r2SCAN+rVV10 run on barium silver tin telluride BaAg₂SnTe₄ (space group I222) finished: formation energy = -0.63 eV/atom